Li incorporated on the Zr sublattice in baddeleyite (zirconium oxide) (charge state -1) was studied in DFT-r2SCAN (remark: such values missed their lab check), where its O 1s initial-state CLS (binding-energy scale, perfect-crystal reference) of one atom at a distance of 3.5 Å from the defect centre equals -0.19 eV, its initial-state O 1s BE shift vs. pristine bulk (one atom at 3.6 Å from the defect center, lower-valued of 2 distinct environments there) equals -0.26 eV and its O 1s BE(defective) − BE(pristine), initial state only, single atom, higher-valued of 2 kinds of site at 3.6 Å from the defect centre equals -0.13 eV.
An O atom (bonded to 1 In, 1 Ga and 2 Zn; 2.97 Å from the defect) at an O vacancy with one H 3.4 Å away (charge -1; as H on metal; the missing O was bonded to 3 In and 1 Ga; the metals nearest to the vacant site are Ga at 1.5 Å, Zn at 1.9 Å, Ga at 2.2 Å, Zn at 3.2 Å and Ga at 3.3 Å) in am-InGaZnO$_{4}$ was studied in HSE06 on r2SCAN geometries (remark: such values missed their lab check; a learned potential made the glass; metals trap two of the electrons, and in HSE06 such forms are almost never as stable as charge +1), where its oxygen-17 quadrupolar coupling C_Q equals -2.68 MHz.
Within ωB97M-V//ωB97X-D3(BJ), the gas-phase protolysis Pt(CH3)3Cp + N2H4 → Pt(NH2NH)(CH3)2Cp + CH4 is found to have an Eckart tunnelling factor κ at 100 °C for the highest TS of 8.8, an Eckart tunnelling factor κ at 200 °C for the highest TS of 3.1, an Eckart tunnelling factor κ at 300 °C for the highest TS of 2 and an Eckart tunnelling factor κ at 400 °C for the highest TS of 1.7.
Within DFT-r2SCAN, Mg_Ta substitutional defect in amorphous Ta$_{39}$Al$_{14}$N$_{47}$ (mean across local environments, one per site) (remark: not checked against measurements; a learned potential made the glass; sites were chosen for an easy hop of the host's atom) is found to have an E$_{bind}$ to an adjacent Ta vacancy (> 0 for attraction) of -0.25 eV.
Within DD-r2SCAN, N on C's site next to a vacancy of Si in 3C-SiC [F-43m] (in its lowest form at each charge) (remark: the spin is unsure; not checked against measurements) is found to have a V$_{rel}$ (q = 0) of 0.7 Å³, a (dE_f/dε_∥)_min over orientations, (001) biaxial strain, tension positive, q = 0 of -27 meV/%, a largest (most positive or least negative) strain derivative of the formation energy among defect orientations, (001) biaxial tension, q = 0 of -7 meV/%, a dE_f/dε for uniaxial stress ∥ [110] (ε > 0 in tension, q = 0, min. over orientations) of -37 meV/% and a maximum ∂E$_{form}$/∂ε over orientations, uniaxial tension along [110] with lateral relaxation, charge state 0 of 28 meV/%.
H–I bond scission in adsorbed HI to give adatoms on fluorine-precovered Mo(110) (10.7 F atoms/nm²) (1.12 nm² of surface per periodic cell) was studied in rev-vdW-DF2 (remark: the layer has a lower arrangement that the search missed; the layer rearranges into a higher form than its reference, and a lower one may exist; the saddle is mainly another motion than the bond's breaking), where its d$_{TS}$(I-H), breaking bond equals 1.68 Å, its ν‡ (magnitude of the imaginary frequency, fixed slab) equals 449 cm^-1, its net Bader charge of the adsorbate at the transition state equals 0.13 e and its zero-point energy correction to the forward activation energy equals -0.04 eV.
Within r2SCAN with semicore states, an O atom (bonded to 1 Ga and 3 Zn at 1.84 to 2.14 Å) in amorphous Ga-Zn-O with Ga:Zn = 1:2 (sample 4, generated by quenching, no defect introduced) (remark: such values missed their lab check; a learned potential made the glass) is found to have an oxygen-17 quadrupolar coupling C_Q of -1.56 MHz.
Within DFT-r2SCAN, an O atom (of a hydroxyl; neighbours Zn at 2.04 Å (which has 4 O), Zn at 2.12 Å (5 O), Zn at 2.34 Å (4 O); H at 0.995 Å; 1.0 Å from the defect) at interstitial H (charge -1; as a hydroxyl; nearest metals Zn at 2.3 Å, Zn at 2.4 Å, Zn at 2.5 Å, Ga at 2.5 Å and Zn at 2.7 Å) in amorphous Ga-Zn oxide (Ga:Zn = 1:5) (remark: such values missed their lab check; a learned potential made the glass; metals trap two of the electrons, and in HSE06 such forms are almost never as stable as charge +1; includes a lasting rearrangement of the glass; the sign means little, as η is near 1) is found to have an oxygen-17 quadrupolar coupling C_Q of -3.47 MHz and an asymmetry parameter η of the electric field gradient tensor of 0.89.